Calculated properties

an O vacancy with added H and OH near the interface of Si4O5N2 on Si(001) (0.3 Å into the amorphous Si4O5N2 from interface 1) was studied in r2SCAN (remark: one site in one model; its depth differs with its charge; this method missed its lab check), where its O-H bond length, charge state 0 equals 0.966 angstrom, its harmonic wavenumber of the O-H stretching vibration for charge state 0 equals 3654 cm^-1, its anharmonically corrected O-H stretching frequency, q = 0 equals 3422 cm^-1, its harmonic O–²H stretching frequency, charge state 0 equals 2660 cm^-1 and its anharmonically corrected O-D stretch wavenumber for charge state 0 equals 2537 cm^-1.